Calculated properties

Crystal & System & Method & Remark & Lower limit of log10 of the uptake rate on Cu(111) over that on SiO2 (400 °C) & Lower limit of log10 of the uptake rate on Cu(111) over that on SiO2 (550 °C) & Upper limit of log10 of the uptake rate on Cu(111) over that on SiO2 (400 °C) & Upper limit of log10 of the uptake rate on Cu(111) over that on SiO2 (550 °C) \\
\hline
bare Cu(111) versus amorphous SiO2 with 4.1 OH per nm² & initial uptake of MoCl5 after the inhibitor 3-hexyne (100 Pa; a full layer wherever it stays), precursor at 10 Pa & transition-state theory on r2SCAN+rVV10 (no better than guessing on published processes) & this method missed its lab check on sticking probabilities; first steps on ideal surfaces, not a film's selectivity; one patch of a glass that a learned potential made; the limits are for a further step that takes 1 s or no time; the slab has a lower form; this approach missed its lab check on selectivity; uptake on Cu(111) is rough; uptake on SiO2 may be too low & 0.1 & -2.3 & 1.8 & 2.2 \\